RPBE predicts that O grain-boundary diffusion in fcc Cu along the Σ5 (310)[001] symmetric tilt boundary (remark: the same calculation in r2SCAN missed its lab check) has a segregation energy from its most stable site in bulk Cu (negative if bound) of -0.88 eV.